PBEsol run on orthorhombic Y2Si3Ge in C2221 finished: longitudinal wave velocity of the polycrystalline aggregate = 5.209 km/s, polycrystalline transverse sound velocity = 2.576 km/s, Debye temperature (elastic) = 321.0 K
PET-OMat-S (machine-learned potential) run on cubic ScCo2Pb in Fm-3m finished: longitudinal wave velocity of the polycrystalline aggregate = 4.779 km/s, polycrystalline transverse sound velocity = 2.651 km/s, Debye temperature (elastic) = 350.9 K
PET-MAD-S 1.6 (machine-learned potential) run on cubic SrAu4Ag in F-43m finished: longitudinal wave velocity of the polycrystalline aggregate = 3.115 km/s, polycrystalline transverse sound velocity = 1.349 km/s, Debye temperature (elastic) = 164.9 K
PET-OMAD-S (machine-learned potential) run on Si3C in P31m finished: longitudinal wave velocity of the polycrystalline aggregate = 9.436 km/s, polycrystalline transverse sound velocity = 5.499 km/s, Debye temperature (elastic) = 742.8 K
PBEsol run on cubic Li8PoTe3 in Pm-3m finished: longitudinal wave velocity of the polycrystalline aggregate = 3.580 km/s, polycrystalline transverse sound velocity = 2.140 km/s, Debye temperature (elastic) = 248.6 K
PBEsol run on orthorhombic AgInSn in Pmc21 finished: longitudinal wave velocity of the polycrystalline aggregate = 3.317 km/s, polycrystalline transverse sound velocity = 1.524 km/s, Debye temperature (elastic) = 180.8 K
HSE06 run on tetragonal Zr8ZnCdGa2 in P422 finished: longitudinal wave velocity of the polycrystalline aggregate = 4.893 km/s, polycrystalline transverse sound velocity = 2.579 km/s, Debye temperature (elastic) = 311.9 K
PET-OMat-S (machine-learned potential) run on TaMn4Os in F-43m finished: longitudinal wave velocity of the polycrystalline aggregate = 5.485 km/s, polycrystalline transverse sound velocity = 2.757 km/s, Debye temperature (elastic) = 397.8 K